- Mg2 Ni3 O8 [C2/m], (001) surface, top layer O, then O and 2 Ni, from the bulk band edges: r²SCAN+U electron affinity 6.22 eV
- La1 Pd3 S4 [Pm-3n], (110) surface, top layer a half-occupied layer of Pd, then LaS2: r2SCAN work function 3.75 eV
- NbVP [Pnma], dilute Ga solute: r2SCAN (remark: it replaces P; with a chemical potential of -2.75 eV for the replaced atom) heat of solution from its element -1.10 eV
- Zr6Co16Si7 G phase, dilute B at the Si position (BSi): r2SCAN heat of solution at saturation 1.27 eV, change of volume -6.0 Å³ per solute atom
- La6 P4 Si1 [Cmcm], (100) surface, top layer La6 P4 Si1, then La6 P4 Si1: r²SCAN+rVV10 work function 3.01 eV
- N1 O6 Te1 Y1 [Cmce]: r²SCAN+rVV10 exfoliation energy 20.2 meV/Å², exfoliation energy 38 meV/atom, layer ionisation energy 7.03 eV
- 4H-SnS2, O at the S position (OS), 2b position, fractional coordinates 1/3, 2/3, 0.38: r²SCAN+rVV10 with HSE06 band edges transition level above valence band (+1/0) 0.11 eV, transition level below conduction band (+1/0) 2.04 eV
- K1 O2 Sc1 [R-3m], Ba at the K position (BaK), in the growth limit that most favours this defect: r²SCAN with HSE06 band edges (remark: further charges may be stable) formation energy with Fermi level in mid gap -0.03 eV
- TbBi2O4Br [P4/mmm], (102) surface, ending in O over O and Bi, from the bulk band edges: HSE06 (remark: 4f levels left out) electron affinity 4.05 eV
- Ti0.75Mg0.25B2 [P6/mmm], random-alloy phase: r2SCAN formation energy -0.84 eV per atom
- RbAcSnS3 [P21/m]: r²SCAN+rVV10 formation energy -1.56 eV per atom
- CaSn0.25Rh0.75O3 [Pnma], random-alloy phase: r2SCAN mixing energy 17.9 meV/atom, interaction parameter 0.477 eV per shared site, net spin moment 0.15 μB/atom, density 5.61 g/cm³, volume above Vegard's law 0.2 %
- C6H8CdN10O4 [C2/c], (110) surface, top layer H, then N: r²SCAN+rVV10 surface energy 0.38 J/m²
- La1 Mg1 Ni1 Sn2 [P4/nmm], (112) surface, top layer Ni, then Sn: r2SCAN tensile surface stress averaged over directions 0.5 N/m
- Co2PdTa4Se12 [C2/m], neutral Pd vacancy, Pd-rich: r²SCAN+rVV10 unrelaxed formation energy 2.74 eV, change of net moment 0.0 μB
- monoclinic ZrO2 [P21/c], Si at the O position (SiO), 4e site (0.43, 0.17, 0.66): r²SCAN with HSE06 band edges (remark: further charges may be stable) emission width at 300 K (hole capture at charge +2) 0.64 eV